Calculated properties

We ran HSE06 on a (11-20)-oriented Zn2TlCsSb2 surface (P-3m1, No. 164) (film thickness 6.8 Å) and found that its calculated direct band gap is 0.932 eV.
We ran rev-vdW-DF2 on a (110)-oriented IrSr2 surface (Fm-3m, No. 225) (film thickness 12.6 Å) and found that its vacuum work function is 2.97 eV.
We ran r²SCAN+D3(BJ) on an ultrathin sheet of PtSn4S9Se (Cm, No. 8) (1 monolayer) (remark: doubtful) and found that its valence band maximum below the vacuum level is 6.78 eV.
We ran mBEEF on α-zinc orthovanadate (remark: doubtful: it includes the strain energy of another functional's geometry) and found that its formation energy from the elements is -2.11 eV/atom.
When neutral antisite P on the Si sublattice in AlSiP3 (Pnma, No. 62) (cell size N_atoms = 40) is calculated with r2SCAN, the average displacement of first-nearest-neighbor atoms away from the defect site is -0.008 Å and the displacement d_max of the most displaced host atom is 0.029 Å.
When the (110) surface of L10 CoNi (P4/mmm) (10.3 Å film) is calculated with SevenNet-l3i5 (machine-learned potential), the specific surface energy is 2.54 J/m^2.
When a (110)-oriented Ti4CO surface (I4_1md, No. 109) (film thickness 7.4 Å) is calculated with PBEsol, the specific surface energy is 2.89 J/m^2.
We ran HSE06 on a (110)-oriented AgYSrSSe2 surface (Cmcm, No. 63) (film thickness 7.8 Å) and found that its valence band maximum below the vacuum level is 5.60 eV.
When a neutral As vacancy in AsOF (P21) (36-atom cell, from the pure elements) is calculated with MS-PBEl (remark: doubtful: it includes the strain energy of another functional's geometry), the defect formation enthalpy ΔHf is 5.12 eV.
When an ultrathin sheet of Mo2S3Te (C2/m, No. 12) (3L) is calculated with HSE06+D3 (remark: doubtful), the valence band maximum below the vacuum level is 4.81 eV.
When Mg2Ir2Si (P4/mbm) is calculated with r2SCAN, the formation energy from the elements is -0.60 eV/atom.
We ran r²SCAN+D3(BJ)-ATM on a (010)-oriented PtYbGe surface (Pnma, No. 62) (film thickness 4.4 Å) and found that its vacuum work function is 3.41 eV.
We ran rMS-RPBEl on Ti5C3Si2 (C2/m, No. 12) and found that its DOS within ~0.4 eV of EF is 0.331 states/eV per atom.
We ran PBEsol on Si replacing Ga in GaIr2Ca3 (R-3c, No. 167) (1 out of 4) and found that its DOS within ~0.4 eV of EF is 0.504 states/eV per atom.
When neutral antisite Pd on the Zr sublattice (13-fold site) in AgPdZr4 (P4/mmm, No. 123) (cell size N_atoms = 24) is calculated with r2SCAN, the DOS within ~0.4 eV of EF is 0.752 states/eV per atom.
We ran r2SCAN on an ultrathin sheet of GeSbTe3 (R3m, No. 160) (2L) and found that its calculated energy gap is 0.00 eV.